We ran DFT-PBE on the ordered Hf0.5Zr0.5 (10-10) surface in R-3m (4.6 Å film) and found that its work function is 3.84 eV. We ran DFT (r2SCAN) on a (010) slab of TiSi (titanium monosilicide) in Cmmm (8.2 Å film) and found that its surface energy is 1.21 J/m². When TiTaNbAl9 in Cm is calculated with DFT-PBE, the theoretical band gap is 0.00 eV. When a neutral Se vacancy in AgSnSe2 in R-3m (28-atom cell, from the pure elements) is calculated with PET-OMAD-S (machine-learned potential), the formation energy is 1.54 eV.